Calculated properties

[DFT-LDA] (112̄0)-oriented CoAg surface (P6̄m2), t_film = 6.6 Å: magnetic moment per atom = 0.80 μB per atom
[AM05] (100)-oriented TiFe₃Co₂ surface (Cmmm), t_film = 8.0 Å (remark: doubtful): magnetic moment per atom = 1.61 μB per atom
[DFT (PBEsol)] (110)-oriented FeAl surface (Pm3̄m), t_film = 6.1 Å: magnetic moment per atom = 0.82 μB per atom
[RPBE] MnIr3Si4 (R3): magnetic moment per atom = 0.25 μB per atom